First-principles data

At the r²SCAN level, As2CsPaSc2Te2 [R-3m, rhombohedral] shows a volume of 28.6 Å³/atom.